First-principles data

clean Co(0001), surface Co atom (bonded to 9 Co, and to Mo of the adsorbate; level with the adsorbate-free surface's top heavy atom) beside reacted Mo(CO)6 (split into C5MoO5 (on Co) and CO (on Co)), adsorbate coverage of 1.19 per nm² / PBEsol ΔSCF on r²SCAN+rVV10 geometries (remark: its lab check passed, but had no case like this; other products may be lower; about the mean of a spin-split line) / ΔEB(Co 2p3/2) relative to the substrate line: -0.11 eV